Compound & Symmetry & Case & Theory & Remark & Result \\
\hline
4H-SiC & P63mc & Cl on C's site next to Si on C's site, 4H polytype, charge +2, spin 1/2, on the hexagonal site of C and the quasi-cubic site of C, about Cs symmetry, nucleus: C with 4 Si at 1.87 to 1.89 Å, 4.38 Å from the atom with the most spin & r2SCAN on HSE06 geometries & in a test radical the isotropic part was over 25% off the all-electron value & isotropic ¹³C hyperfine coupling constant 24.5 MHz; dipolar part of the ¹³C hyperfine interaction, (A∥ − A_iso)/2 1.60 MHz \\
2H-MoS2 & P63/mmc & C on S's site next to Re on Mo's site, 2H polytype, at the measured lattice, charge +1, Cs symmetry, local vibrational mode: the highest of 3 & RPBE & - & mode frequency (harmonic) 622 cm-1 \\
a-InZnO (In:Zn = 1:5) & - & Zn atom (neighbours O at 1.94, 1.96 and 1.97 Å; H at 1.63 Å; nearest metal Zn at 2.73 Å; 1.63 Å from the defect) at interstitial H (charge -1; as H on metal; nearest metals Zn at 1.6 Å, Zn at 1.6 Å, Zn at 2.6 Å, Zn at 2.7 Å and Zn at 2.9 Å) & r²SCAN & not checked against measurements; a learned potential made the glass; the structure isn't a minimum in HSE06; usually not the lowest form at this charge; includes a lasting rearrangement of the glass; without the cell's charged background, about 0.2 eV higher per unit of positive charge; with the core hole its sign may differ & initial-state ΔBE(Zn 1s) vs. the Zn mean in the defect-free film 0.40 eV; initial-state contribution to the Zn 1s binding energy shift, referenced to the same atom with no defect present 0.28 eV \\
anatase titanium(IV) oxide & I41/amd & vacancy–S complex (Vac_O–S_O), most stable configuration on the diffusion path & r²SCAN & a rival form or path lies close; not checked against measurements & relaxation volume for q = +2, EF at the VBM 12.6 Å³; relaxation volume in charge state +2 with the Fermi level at the conduction band minimum 11.5 Å³ \\
zinc-blende SiGe & F-43m & Au incorporated on the Si sublattice, an ordered alloy, charge 0, spin 1/2, about Cs symmetry, nucleus: Si with 4 Ge at 2.35 to 2.40 Å, 4.78 Å from the atom with the most spin & DD-PBE0 on HSE06 geometries & not the lowest state that a search found; the ground state is unsure; sensitive to the k-mesh; rough, as it's sensitive to the k-mesh; the isotropic part lacks core polarization & ²⁹Si a_iso 4.17 MHz; anisotropic ²⁹Si hyperfine constant b (A∥ = a + 2b) 0.91 MHz \\
a-InGaO (In:Ga = 1:2) & - & O atom (neighbours Ga at 1.85 Å (which has 4 O), Ga at 1.90 Å (3 O), Ga at 1.93 Å (4 O); 2.2 Å from the defect) at an O vacancy (charge 0; the missing O was bonded to 4 Ga; nearest metals Ga at 1.8 Å, Ga at 2.1 Å, Ga at 2.3 Å, Ga at 2.3 Å and Ga at 3.2 Å) & LAK with a full core hole on r2SCAN geometries & such values missed their lab check; a learned potential made the glass & chemical shift of the O K absorption edge onset vs. the same atom with the defect absent 0.05 eV; O K-edge XAS centroid shift vs. the same atom in the defect-free structure -0.13 eV \\
HfSiO4 & I41/amd & B on Si's site next to a vacancy of O, charge +2, spin 1/2, about Cs symmetry, nucleus: O with 1 B at 1.41 Å and 1 Hf at 2.25 Å, with the most spin & HSE & - & isotropic hyperfine parameter a for ¹⁷O -56.1 MHz; A_dip(¹⁷O) (A∥ = A_iso + 2A_dip) -119 MHz; ¹⁷O NQCC -10.4 MHz; asymmetry of the EFG tensor 0.53; spin density integrated over the atom's Voronoi cell 0.751 electrons; PAW-sphere s spin population of the atom 0.012 electrons \\
amorphous phase of In-Ga-Zn-O with 1:2:1 cation stoichiometry & - & In atom (with a share of the trapped electrons; neighbours O at 2.06, 2.14, 2.26 and 2.35 Å; nearest metal Ga at 2.60 Å; 3.8 Å from the defect) at interstitial H (charge -1; as a hydroxyl; nearest metals Zn at 2.3 Å, Zn at 2.4 Å, Zn at 2.6 Å, Ga at 2.8 Å and Ga at 3.5 Å) & HSE06 ΔSCF on r2SCAN geometries & not checked against measurements; a learned potential made the glass; metals trap two of the electrons, and in HSE06 such forms are almost never as stable as charge +1; includes a lasting rearrangement of the glass; without the cell's charged background, about 0.2 eV higher per unit of positive charge & XPS chemical shift ΔEb of the In 3d level relative to its mean in the defect-free film -0.29 eV \\
zinc-blende AlAs & F-43m & vacancy of As, net spin 1 μB at charge 0 and 0 μB at charge -1 & r²SCAN & one charge is never the lowest (negative U); such barriers missed their lab check, and real ones can be far lower & Marcus barrier for electron capture in charge state 0 0.02 eV; nonradiative hole capture barrier in the Marcus approximation, charge state -1 before capture 0.17 eV \\
Sc-doped Σ5 (001) twist grain boundary in bcc Mo & - & 0.99 nm² per solute atom & r²SCAN & this method missed its lab check & min E_seg vs. substitutional solute in bulk Mo (E_seg < 0: segregation favored) -0.45 eV \\
the gas-phase ligand exchange TaH2I3 + SiH4 → TaH3I2 + SiH3I & - & - & transition-state theory with Eckart tunneling on ωB97M-V//ωB97X-D3(BJ) & not checked against measurements & log10 of the bimolecular rate constant in cm³/(molecule·s) at 100 °C (high-pressure limit) -25.3; log10 of the bimolecular rate constant in cm³/(molecule·s) at 200 °C (high-pressure limit) -22.8; log10 of the bimolecular rate constant in cm³/(molecule·s) at 300 °C (high-pressure limit) -21.2; log10 of the bimolecular rate constant in cm³/(molecule·s) at 400 °C (high-pressure limit) -20.0 \\
bare germanium (001) surface with a 2×1 reconstruction & - & band of the Si-C stretch of CH3 bonded to Si (mixed with the wag of SiH2 bonded to C and Ge; one mode per cell) at the reacting site after the step SiH3CH3(g) → SiH2CH3* + H* (at the two atoms of one dimer (bare Ge and bare Ge)), in-plane cell area of 2.6 nm² & GGA-PBEsol & not checked against measurements; the product may have lower forms & integrated IR absorption intensity per cell, polarised along the surface normal 9.8 km/mol \\
Sc2O3 (amorphous) & - & one N2 molecule & PBE0-D3(BJ) on r2SCAN+rVV10 geometries & not checked against measurements; a learned potential made the glass; for the intact gas, which may also react with the glass; in some cells a lower path may be missing, or the gas is partly an ion, which semilocal DFT favours, or one of the path's saddles is unconfirmed, so the barrier may be too low & energy barrier for permeation from the gas phase to the highest saddle point on the most favourable path through the glass, median across 5 simulation cells 4.41 eV; median migration energy Em of 5 model cells (deepest site to the peak of the lowest-barrier path across the glass) 2.85 eV \\
polar orthorhombic (Pca21) HfO2 with Y on 6.25% of the cation sites and compensating vacancies on 1.56% of the O sites & - & clamped to the polar phase's (001) plane at -2% biaxial strain, in its own lowest orientation, one quasi-random Hf30Y2O63 cell & r2SCAN+rVV10 & - & V/N_cation 33.39 Å³; average in-plane normal stress, (σ1 + σ2)/2, tension positive -1.1 GPa \\
beta-gallium sesquioxide & C2/m & Zn–Al complex (Zn_Ga–Al_Ga), 0 charge state, spin-1/2, at Ga sites with 4 and 6 O neighbors at average distances of 1.84 and 2.00 Å respectively, near-C1 symmetry & DD-PBE0 on HSE06 geometries & - & integrated spin density summed over all Al sites -0.01 electrons; integrated spin density summed over all Ga sites -0.02 electrons; integrated spin density summed over all O sites 1.02 electrons; integrated spin density summed over all Zn sites 0.00 electrons \\
the reaction SiH2F* → SiH2* + F* on Co/Si-terminated CoSi2(110) & - & - & optB88-vdW//rev-vdW-DF2 & the same calculation in rev-vdW-DF2 missed its lab check & intrinsic activation energy of the surface step, from the adsorbed reactant 0.76 eV \\